- clean Cu(110), surface Cu atom (bonded to 7 Cu, and to O of the adsorbate; 0.1 Å above the adsorbate-free surface's top heavy atom; one of 2 alike) beside the adsorbed product of the step H2O → OH* + H* (H2O dissociates at a bond to H), at a coverage of 0.93/nm²: r²SCAN on r²SCAN+rVV10 geometries (remark: the product may have lower forms) Bader charge of Cu (ground state) 0.26 e, Bader charge of Cu (with the core hole, counting its charge) 0.74 e